First-principles data

Within GGA-PBEsol, ordered Cs₀.₅Na₀.₅CdAs [P-3m1] is found to have an elastic constant C44 of 16.35 GPa, a Poisson's ratio (Hill average) of 0.274, a longitudinal speed of sound in a polycrystal of 3.142 km/s, a transverse speed of sound in a polycrystal of 1.752 km/s and an elastic Debye temperature of 193.0 K. Within rVV10, GaIn₅Se₆ [Cm] is found to have a volume of 29.5 Å³/atom. Within r²SCAN, ordered Sn₀.₅Ge₀.₅Se₀.₇₅Te₀.₂₅ [Pm] is found to have a mean electron mass of 0.41 m_e. Within r²SCAN, ordered ZnAl₀.₅Ga₀.₅PO [Pc] is found to have a mean electron mass of 0.22 m_e. BaC₂IrRh [I-4m2] was studied in LDA (VWN), where its density of states within about 0.2 eV of the Fermi level equals 0.212 states/eV per atom. CoNi₃Ta₂ [R-3m] was studied in LDA, where its volume equals 12.1 Å³/atom. Within DD-RSH-CAM, PdCdF6 [R-3] is found to have a calculated smallest direct gap of 7.212 eV. CaFe₂PSi [I4mm] was studied in r²SCAN, where its volume equals 14.6 Å³/atom.